Task: estimate the DFT-r2SCAN result for Cd4Zn4Se7Te (Pmm2).
Answer: electron effective mass 0.11 m_0

Task: estimate the DFT-r2SCAN result for TiTaO₄ (I4̄m2) ((001) in-plane biaxial strain of +0.8%).
Answer: DOS within ~0.2 eV of E_F 0.358 states/eV per atom, spin polarisation in the vicinity of the Fermi level 80.67 %, maximum local spin moment 0.678 μ_B, energy difference ΔE with respect to the unstrained lattice 1.429 meV atom⁻¹ and ⟨σ_∥⟩ (tension positive) 2.512 GPa

Q: What does DFT-r2SCAN give for Fe₄PdPtB₄ (P4/m) (FM ordering)?
A: The magnetic moment per atom is 1.04 Bohr magnetons per atom.

Task: estimate the r2SCAN+rVV10 result for La₆CoSn₂ (P6̄2m) ((0001) in-plane biaxial strain of -0.75%).
Answer: calculated bandgap energy 0.00 eV

Q: What does HSE06+D3 give for C₅FeO₅ (C2/c) (remark: doubtful: the differences between the cells may be largely numerical noise or rounding)?
A: The electron effective mass is 3.19 m_0.

Task: estimate the MACE-MPA-0 (machine-learned potential) result for BaIn2 (Imma).
Answer: bulk modulus B_0 29 GPa

Q: What does vdW-DF-cx give for Ti₂WFe₃ (P4/mmm)?
A: The DOS within ~0.2 eV of E_F is 0.744 states/eV per atom, the spin polarisation in the vicinity of the Fermi level is 62.22 % and the maximum local spin moment is 1.106 μ_B.

Task: estimate the DFT-r2SCAN result for CoPt₄Ni₃Si₄ (Pm) (under biaxial strain of +3% in the (001) plane, other dimensions fixed).
Answer: DOS within ~0.4 eV of E_F 0.346 states/eV per atom, energy difference ΔE with respect to the unstrained lattice 30.34 meV atom⁻¹ and ⟨σ_∥⟩ (tension positive) 11.80 GPa

Q: What does SevenNet-0 (machine-learned potential) give for TiZn₇ (Fm3̄m)?
A: The C44 is 10.55 GPa, the highest zone-center phonon frequency of the computed cell is 161.7 cm⁻¹, the Poisson's ratio (Hill) is 0.434, the v_L (polycrystal) is 3.806 km/s, the polycrystalline shear wave velocity is 1.297 km/s and the Debye temperature Θ_D from the average sound velocity is 176.4 K.

Task: estimate the PET-OMAD-S (machine-learned potential) result for HgInGa₄Se₈ (P4̄2m).
Answer: atomic volume 25.4 Å3/atom

Q: What does DFT-PBEsol give for CoSn4 (P4/nbm) (+1% biaxial strain in the (001) plane, other dimensions held)?
A: The calculated bandgap energy is 0.00 eV.

Q: What does DFT-r2SCAN give for ordered Al₀.₆₂₅Ga₀.₃₇₅N (C222)?
A: The atomic volume is 8.7 Å3/atom.